According to r2SCAN+U, rhombohedral AlCrO₃ [No. 155] has a largest atom-resolved magnetic moment of 2.40 μB, a μ0M of 0.00 T and an energy change from FM to the most stable non-FM ordering of -35 meV per magnetic atom.
According to LAK, orthorhombic KAlSi [No. 62] has a density of 2.34 g/cm³ and an energy above the convex hull of competing phases of 100 meV per atom.
According to r2SCAN+rVV10, orthorhombic TlLuSn₂S₄ [No. 65] has a density of 6.33 g/cm³, an atomization energy per atom of 4.31 eV per atom and a DOS at the Fermi level of 0.005 per eV per atom.
According to r2SCAN+rVV10, hexagonal KNa₃Sr₂SnAs₄ [No. 185] has a calculated minimum vertical gap between the valence and conduction bands of 0.66 eV.